Within r2SCAN meta-GGA, wurtz-kesterite Li2S4SnZn is found to have a shear modulus of 20 GPa and a Young's modulus of 52 GPa.
Within rev-vdW-DF2, LaGeSb in Cmcm is found to have a formation energy of -0.85 eV/atom.
Within r2SCAN meta-GGA, Al5La in P6/mmm, #191 is found to have a shear modulus of 37 GPa and a Young's modulus of 95 GPa.
Within r2SCAN meta-GGA, the (010) surface of Nb2AsO6F in Imma (remark: perhaps lowered by a distortion) is found to have a surface energy of 0.06 J/m2.
Within r2SCAN meta-GGA, Cu2BeSiS4 in I-42m is found to have a bulk modulus of 94 GPa.
Within r2SCAN meta-GGA, AuOsSc2 in Fm-3m, #225 is found to have a density of 11.21 g/cm³, an energy above competing phases of 99 meV/atom, a cohesive energy of 5.50 eV/atom and a states at Fermi level of 0.56 per eV per atom.
Within r²SCAN+rVV10, In3NbTi4 in P4/mmm, #123 is found to have a density of 7.13 g/cm³, an energy above competing phases of -13 meV/atom, a cohesive energy of 4.56 eV/atom and a states at Fermi level of 0.41 per eV per atom.
GeTi2 in P-62m, #189 was studied in rev-vdW-DF2, where its computed band gap equals 0.00 eV.
The (102) surface of LiZn2AlSe4 in I-42m was studied in r2SCAN meta-GGA, where its surface energy equals 0.50 J/m2.
ordered Hf0.5Zr0.5Ir in Cmcm, #63 was studied in the Boltzmann equation for a metal (on r²SCAN's electron-phonon coupling, with PBEsol's spin-orbit correction), where its mean free path of electrons at 300 K in r2SCAN, with any correction for spin-orbit coupling equals 14.0 nm, its phonon-limited resistivity at 300 K equals 14.15 μΩ cm, its resistivity at 300 K of a square wire 8 nm wide in r2SCAN, with any correction for spin-orbit coupling equals 11.4 μΩ cm, its Drude lifetime of the electrons at 300 K in r2SCAN, with any correction for spin-orbit coupling equals 21.8 fs, its ratio of the highest to the lowest resistivity by direction in r2SCAN, with any correction for spin-orbit coupling equals 7.48 and its phonon-limited resistivity at 300 K along the best direction in r2SCAN, with any correction for spin-orbit coupling equals 7.35 μΩ cm.
CuLuS3Sr in Cmcm, #63 was studied in HSE06 hybrid DFT, where its computed least direct gap equals 2.48 eV.
Within r²SCAN+rVV10, Cd8Li3 in R-3m, #166 is found to have a density of 7.29 g/cm³, an energy above competing phases of 13 meV/atom, a cohesive energy of 1.58 eV/atom and a states at Fermi level of 0.24 per eV per atom.